Within DFT (r2SCAN), orthorhombic Sc₂NiB₂ (Immm) is found to have a magnetization M of 0.00 μB/atom. NaCrP2S6 (P2/c) was studied in DFT-PBE, where its magnetization M equals 0.00 μB/atom. triclinic RbBi₂F₇ (P1̄) was studied in DFT-PBE, where its magnetization M equals 0.00 μB/atom. Within DFT (r2SCAN), Pa2SiSe (R-3m) is found to have a magnetization M of 0.00 μB/atom. orthorhombic CdCrF₅ (Immm) was studied in r2SCAN+U+rVV10, where its magnetization M equals 0.00 μB/atom. monoclinic Sr₂TiSnO₆ (P2₁/c) was studied in DFT (r2SCAN), where its magnetization M equals 0.00 μB/atom. Within DFT (r2SCAN), tetragonal KCo₄Be₂As₂ (P4/mmm) is found to have a magnetization M of 0.00 μB/atom. rhombohedral La₂Ni₃Rh (R3̄m) was studied in DFT (r2SCAN), where its magnetization M equals 0.00 μB/atom. hexagonal Ti₂Cu₃Al (P6₃/mmc) was studied in DFT (r2SCAN), where its magnetization M equals 0.52 μB/atom. Within DFT (r2SCAN), K3Zn2Fe2S6 (C2/m) is found to have a magnetization M of 0.00 μB/atom. Within r2SCAN+D4, PtAu2Cl4 (C2/m) is found to have a magnetization M of 0.00 μB/atom. Within r2SCAN+D4, triclinic PClF₂ (P1̄) is found to have a magnetization M of 0.00 μB/atom. monoclinic MgMnBrCl₃ (Cc) was studied in r2SCAN+U+rVV10, where its magnetization M equals 0.00 μB/atom. Within DFT (r2SCAN), tetragonal Ca₂La₂O₃Te₂ (I4/mmm) is found to have a magnetization M of 0.00 μB/atom. Within r2SCAN+rVV10, rhombohedral In₂Se₂S (R3̄m) is found to have a magnetization M of 0.00 μB/atom. monoclinic K₂CN₂ (C2/m) was studied in r2SCAN+rVV10, where its magnetization M equals 0.00 μB/atom. hexagonal UAl₂ (P6₃/mmc) was studied in DFT (r2SCAN), where its magnetization M equals 0.00 μB/atom. Within DFT-PBE, orthorhombic TiNb (Cmmm) is found to have a magnetization M of 0.00 μB/atom. Within r2SCAN+U, orthorhombic Sr₄Fe₂Al₂O₁₁ (Cmmm) is found to have a magnetization M of 0.00 μB/atom. OsS2 (Pnnm) was studied in DFT-PBE, where its magnetization M equals 0.00 μB/atom. orthorhombic MoMn₃B₄ (Imm2) was studied in DFT (r2SCAN) (remark: the magnetic order is undecided), where its magnetization M equals 0.00 μB/atom. Within DFT (r2SCAN), cubic MgMnN₂ (Fd3̄m) is found to have a magnetization M of 0.00 μB/atom. Cu2SO4 (Fddd) was studied in r2SCAN+D4, where its magnetization M equals 0.00 μB/atom. triclinic RuBr₂Cl₆ (P1̄) was studied in r2SCAN+rVV10 (remark: the magnetic order is undecided), where its magnetization M equals 0.00 μB/atom. Within DFT (r2SCAN), NaGeB3 (Pm) is found to have a magnetization M of 0.00 μB/atom. EuMg2FeH8 (P-3m1) was studied in DFT (r2SCAN) (remark: the magnetic order is undecided), where its magnetization M equals 0.58 μB/atom. rhombohedral CsRh₃PbSe₂ (R3̄m) was studied in DFT (r2SCAN), where its magnetization M equals 0.00 μB/atom. tetragonal ZrOF₂ (P4/mmm) was studied in r2SCAN+rVV10, where its magnetization M equals 0.00 μB/atom. Cu2ReO3(CN)3 (R3) was studied in DFT (r2SCAN), where its magnetization M equals 0.00 μB/atom. Within hybrid DFT (HSE06), hexagonal Ba₃Hf₂ZrO₉ (P6₃/mmc) is found to have a magnetization M of 0.00 μB/atom. rhombohedral CaCu₄P₂ (R3̄m) was studied in DFT (r2SCAN), where its magnetization M equals 0.00 μB/atom. rhombohedral Li₃MgPd₄Bi₂ (R3m) was studied in DFT (r2SCAN), where its magnetization M equals 0.00 μB/atom.